DFT results

At the PBEsol level, antisite disorder in WSi2 (I4/mmm) (long-range order parameter 0.76, where 1 is ordered and 0 random) shows a d_min(W–W) of 2.54 Å, a closest W···Si contact of 2.38 Å and a d_min(Si–Si) of 2.32 Å.